Simulation summary

We ran r²SCAN on Ba₃InN in Pm3̄m, no. 221 and found that its net magnetization is 0.0 μB/atom. We ran r²SCAN+rVV10 on HfBr in R3̄m, no. 166 and found that its net magnetization is 0.0 μB/atom. We ran r²SCAN on Rh4In3Ga in P4/mmm and found that its net magnetization is 0.0 μB/atom. We ran HSE06 on BaSr₂CoO₅ in I4/mcm, no. 140 and found that its net magnetization is 0.0 μB/atom. When B11 TiAg is calculated with r²SCAN, the net magnetization is 0.0 μB/atom. We ran HSE06+D3 on Cu2SnTe2S in Cmc21 and found that its net magnetization is 0.0 μB/atom. We ran r²SCAN on Sc₂Mg₂Hf in P6₃/mmc, no. 194 and found that its net magnetization is 0.0 μB/atom. We ran r²SCAN+D4 on AlO(HNO₃)₁₃(XeF₂)₁₆(NO₃)₂(OH)·H₂O in Cm, no. 8 (remark: the magnetic order is undecided) and found that its net magnetization is 0.0 μB/atom. When RbAlO₂ in I4̄2d, no. 122 is calculated with r²SCAN, the net magnetization is 0.0 μB/atom. When Pd₄Pt₅Al₄ in I4/m, no. 87 is calculated with r²SCAN, the net magnetization is 0.0 μB/atom. When Tl₂₄SrHg₇Br₄₀ in I4̄m2, no. 119 is calculated with HSEsol, the net magnetization is 0.0 μB/atom. When antiperovskite Ba₃SnO is calculated with r²SCAN, the net magnetization is 0.0 μB/atom. When LaRhSb in Pnma, no. 62 is calculated with r²SCAN, the net magnetization is 0.0 μB/atom. When Cs₂BiSb₂ in Fmmm, no. 69 is calculated with r²SCANh, the net magnetization is 0.0 μB/atom. We ran r²SCAN on HoIrSi in Pnma (remark: 4f moments left out) and found that its net magnetization is 0.0 μB/atom. When Ge₃As₂Te₆ in R3̄m, no. 166 is calculated with r²SCAN+rVV10, the net magnetization is 0.0 μB/atom. We ran r²SCAN+rVV10 on Zr₂O in P3̄1m, no. 162 and found that its net magnetization is 0.0 μB/atom. When GaTe in R3̄m, no. 166 is calculated with r²SCAN+D4, the net magnetization is 0.0 μB/atom. We ran r²SCAN on CaMg₁₅B₁₄₄N₁₆ in R3m, no. 160 and found that its net magnetization is 0.0 μB/atom. When Co₅B₁₆ in Pmma, no. 51 is calculated with r²SCAN, the net magnetization is 0.0 μB/atom. When Y7Pd8PtBi8 in R3m is calculated with r²SCAN, the net magnetization is 0.0 μB/atom. When Ba₉Y₂Si₆O₂₄ in R3̄, no. 148 is calculated with r²SCAN+rVV10, the net magnetization is 0.0 μB/atom. When Hg₇Cd₈OsTe₈Se₈ in P1, no. 1 is calculated with r²SCAN+rVV10, the net magnetization is 0.0 μB/atom. When alpha-CsReO4 in I41/amd is calculated with r²SCAN, the net magnetization is 0.0 μB/atom. We ran r²SCANh on MnIn₁₇Al₁₈P₃₆ in Pm, no. 6 (remark: the magnetic order is undecided) and found that its net magnetization is 0.1 μB/atom. We ran r²SCAN on Sn₅Nb₃O₁₂F in P6₃/m, no. 176 and found that its net magnetization is 0.0 μB/atom. We ran HSE06 on Sr₃Cu₂Sc₂O₅S₂ in I4/mmm, no. 139 and found that its net magnetization is 0.0 μB/atom. We ran r²SCAN on Ac₂HgIn in Pmma, no. 51 and found that its net magnetization is 0.0 μB/atom. We ran r²SCAN on HoNi₅Si₂ in Immm, no. 71 (remark: 4f moments left out) and found that its net magnetization is 0.0 μB/atom. We ran r²SCAN+rVV10 on In2BiTe in R-3m and found that its net magnetization is 0.0 μB/atom. When ScCuZn in Amm2, no. 38 is calculated with r²SCAN, the net magnetization is 0.0 μB/atom. We ran r²SCAN+rVV10 on rocksalt CdSe and found that its net magnetization is 0.0 μB/atom.